Calculated properties

formula  space group  case  functional  energy relative to the unstrained cell [meV/atom]  uniaxial stress, positive in tension [GPa]
Al₂NP  #160  uniaxial [11̄00] strain of +1.6%, laterally clamped  BLYP  2.113  2.589